First-principles data

## GeSb₂SeTe₃, 2D slab
rSCAN results
remark: doubtful
electron affinity: 4.88 eV

## W₃Mo₃Co₇ (space group #160)
BLYP results
remark: doubtful: it includes the strain energy of another functional's geometry
heat of formation: 0.09 eV/atom